DFT results

We ran r²SCAN on an O atom (bonded to 2 Ga and 1 Zn; 2.90 Å from the defect) at an O vacancy holding one H (charge -1; as H on metal; the missing O was bonded to 1 Ga and 3 Zn; nearest metals Zn at 1.5 Å, Ga at 1.7 Å, Zn at 2.0 Å, Zn at 2.3 Å and Ga at 3.4 Å) in amorphous In-Ga-Zn oxide (In:Ga:Zn = 1:3:6) (remark: not checked against measurements; a learned potential made the glass; metals trap two of the electrons, and in HSE06 such forms are almost never as stable as charge +1; without the cell's charged background, about 0.2 eV higher per unit of positive charge; with the core hole its sign may differ) and found that its initial-state O 1s binding-energy shift (relative to its element's mean in the defect-free film) is -0.16 eV and its initial-state O 1s binding-energy shift (relative to the same atom without the defect) is -0.27 eV.